DFT results

| Formula | Symmetry | Case | Theory | K0 [GPa] |
|---|---|---|---|---|
| chalcopyrite CdSnAs2 | I-42d | - | r²SCAN+rVV10 | 58 |
| Zr5FeSb3 | P63/mcm, No. 193 | - | r2SCAN | 119 |
| Ag2Se | Pnma, No. 62 | - | r²SCAN+rVV10 | 74 |
| BaSrFe4O8 | P-31m, No. 162 | - | r²SCAN+U | 95 |
| ZrRu2 | P63/mmc | no spin | r2SCAN | 233 |
| Zr26PtP27 | Fm-3m, No. 225 | - | PBEsol | 147 |
| Mg2Pt3Si | R-3m, No. 166 | - | r2SCAN | 166 |
| SrNi3B | Imma, No. 74 | - | r2SCAN | 106 |